First-principles data

With WC, we obtain for rock salt calcium monotelluride (uniaxial strain ∥ [001]: +2%) a strain energy E_s of 3.206 meV atom⁻¹ and a uniaxial stress (tension positive) of 1.591 GPa. Calculations on SnSiGe2 [R3m] (+2.4% uniaxial strain along [0001]) with GFN1-xTB (tight binding) yield a strain energy E_s of 4.483 meV atom⁻¹ and a uniaxial stress (tension positive) of 2.220 GPa. With PET-MAD-S 1.6 (machine-learned potential), we obtain for Hf₃ZrO₈ [#111] ((001) plane strained biaxially by +1%) a strain energy E_s of 4.014 meV atom⁻¹ and a mean in-plane stress σ_∥ (positive = tensile) of 5.739 GPa. Calculations on Ga₂TeSe [#160] (uniaxial strain ∥ [11̄00]: +2.25%) with PET-OMat-S+D3(BJ) (machine-learned potential) yield a strain energy E_s of 2.867 meV atom⁻¹ and a uniaxial stress (tension positive) of 1.512 GPa. Calculations on layered hexagonal AlN [P63/mmc] (+0.75% biaxial strain in the (10-10) plane) with SevenNet-l3i5 (machine-learned potential) yield a strain energy E_s of 0.905 meV atom⁻¹ and a mean in-plane stress σ_∥ (positive = tensile) of 1.943 GPa. Calculations on ScTaGa₂As₂ [#22] ((100) plane strained biaxially by +0.5%) with SevenNet-l3i5 (machine-learned potential) yield a strain energy E_s of 0.431 meV atom⁻¹ and a mean in-plane stress σ_∥ (positive = tensile) of 0.775 GPa. With revTPSS, we obtain for In2GaPSb2 [I-4m2] (+2% uniaxial strain along [001], other dimensions held) a strain energy E_s of 2.126 meV atom⁻¹ and a uniaxial stress (tension positive) of 1.465 GPa. Calculations on Y₂ZrO₅ [#62] (+3% [001] uniaxial strain, lateral dimensions fixed) with DFT (PBEsol) yield a strain energy E_s of 7.053 meV atom⁻¹ and a uniaxial stress (tension positive) of 5.596 GPa.